Simulation summary

NiCuIn [P3m1], (11-20) surface, 8.4-Å-thick slab by LDA → DOS within ~0.2 eV of EF 0.535 states/eV per atom
GeSn3 [P2/m] by PBEsol → DOS within ~0.4 eV of EF 0.119 states/eV per atom
half-Heusler TiPtSn, Pt_Sn^×, 24-atom supercell, elemental reference states by PBEsol → formation enthalpy 2.5 eV
InGaAl2O6 [R3], V_Al^× (site 2 of 2), 40-atom supercell by PBE+D4 → total spin magnetic moment of the cell 3 Bohr magnetons, largest on-site spin moment 0.374 Bohr magnetons
AlN, (10-10) surface, 8.1-Å-thick slab by PBEsol → ionization potential (IP) 5.8 eV [measured: AlN (P63mc): ionisation energy = 9.5 eV (air-exposed epitaxial film, unchanged after sputter and anneal, synchrotron ARUPS)]
Pd by PBE+SOC → DOS within ~0.2 eV of EF 2.103 states/eV per atom, ⟨vF⟩ 2.812 10⁵ m/s
TlAlPAs [Pm], (010) surface, 10.4 Å film by PBE → surface energy γ 0.4 J m-2
hexagonal GeO2, (0001) surface, 5.7-Å-thick slab by PBE+D3(BJ) → CBM depth below vacuum 6.2 eV